Te₂Se (No. 5) / HSE03 / calculated band gap 0.40 eV
ordered Al₀.₅In₀.₅GaO₃ (No. 146) / PBE / energy of formation -2.02 eV per atom
IrPtSi2 (P21/m), (010) surface, 7.2 Å film / r2SCAN / calculated band gap 0.00 eV
TiNbO4 (Cmmm), (100) surface, 6.7 Å film / r2SCAN (remark: doubtful: the average over energy may be far from the value at the Fermi level itself, and can even change the other way) / density of states within about 0.2 eV of the Fermi level 0.434 states/eV per atom
CdSnAs2 (R-3m), (11-20) surface, 8.0 Å film / r2SCAN / surface energy 0.52 J/m²
Bi₄Sb₂Se₃Te₆ (No. 8) / PBE+D3(BJ) / lattice constant a 22.19 Å / lattice constant b 4.264 Å / lattice constant c 10.17 Å / density 7.403 g/cm³ / mean distance to the nearest neighbour 2.995 Å / β of the conventional cell 103.9 °
WReO₆ (No. 123), Cl_O (next to 2 Re), 1 in 24 / PBE / lattice constant a 5.372 Å / lattice constant c 3.899 Å / mean distance from the doped site to its 2 nearest neighbours 2.382 Å / change in volume per atom 1.411 %
ordered Bi₂S₁.₅Te₁.₅, As_S (3-fold site) in a sheet, 1 in 6 / revPBE+D3(BJ) (remark: doubtful) / work function 5.56 eV
LaScSi (No. 139) / PBE / density of states within about 0.2 eV of the Fermi level 1.284 states/eV per atom
GeSi7 (I-42m), neutral Si vacancy (site 1 of 3), 32-atom cell / r2SCAN / calculated gap between filled and empty levels 0.000 eV
monoclinic CoGe (100) (No. 12), 17.1 Å film / PET-OMat-S (machine-learned potential) / surface energy 1.65 J/m²
YRu3AlSi (P-6m2) / PBEsol / density of states within about 0.4 eV of the Fermi level 0.927 states/eV per atom